r2SCAN+rVV10 gives Al2Si3C4O (Cmc2_1, orthorhombic) (partner: Ag(111)) a work of adhesion to Ag(111) by r2SCAN+rVV10 of 0.92 J/m², a wetting ratio with Ag(111) by r2SCAN+rVV10 of 0.39 and an energy of the interface with Ag(111) by r2SCAN+rVV10 of 1.43 J/m².
r2SCAN+rVV10 predicts that Sr3V2O8 (0001)/RbO (011) has a work of separation of 0.681 J/m², a shortest distance across of 2.40 Å and an interface dipole of 0.555 eV.
r2SCAN+rVV10 with HSE06 band edges gives LiBr (100) on a NaInS2 (10-14) substrate a valence offset (film less substrate) of -0.700 eV and a conduction offset (film less substrate) of 2.63 eV.
r2SCAN+rVV10 with HSE06 band edges gives P6/mmm NdGa2(10-12) on Pm-3m SrZrO3(100) (remark: this method failed a lab check: a barrier's change between two metals on one substrate; 4f levels left out) an electron barrier of 0.962 eV and a hole barrier of 3.89 eV.
r2SCAN meta-GGA predicts that SrTaN2 (R-3m, rhombohedral) has a shear modulus of 139 GPa and a Young's modulus of 338 GPa.
r2SCAN+rVV10 gives Ta (110)/4H SiC (10-10) a shortest distance across of 2.08 Å and an interface dipole of 0.130 eV.
r2SCAN+rVV10 gives CuBS2 (101)/SrO (100) a work of separation of 0.923 J/m², a shortest distance across of 1.90 Å and an interface dipole of 2.03 eV.
r2SCAN+rVV10 gives BaF2 (110)/Ag2SeO4 (011) a work of separation of 0.739 J/m², a shortest distance across of 2.36 Å and an interface dipole of -1.60 eV.
r2SCAN+rVV10 predicts that Pm-3m RbMnF3(100) on F-43m CuI(100) has a work of separation of 0.382 J/m², a shortest distance across of 2.07 Å and an interface dipole of -0.675 eV.
r2SCAN+rVV10 with HSE06 band edges gives C2/m Al2O3(100) on C2/m Ga2O3(100) a valence offset (film less substrate) of 0.484 eV and a conduction offset (film less substrate) of 2.95 eV. When the interface of Ga2O3 with Al2O3 is measured, the valence band offset is 0.07 eV (Ga2O3's edge is the higher, film, ALD Al2O3, type I, error 0.20 eV, XPS). When the interface of Ga2O3 with Al2O3 (γ) is measured, the conduction band offset is 1.9 eV (Al2O3's edge is the higher, film, Al2O3 by pulsed laser deposition).
r2SCAN+rVV10 predicts that Al (100)/Mg2PN3 (100) has a shortest distance across of 1.94 Å and an interface dipole of 2.44 eV.
r2SCAN+rVV10 with HSE06 band edges gives R-3m CdCl2(0001) on F-43m GaAs(111)B a valence offset (film less substrate) of -4.39 eV and a conduction offset (film less substrate) of -0.832 eV.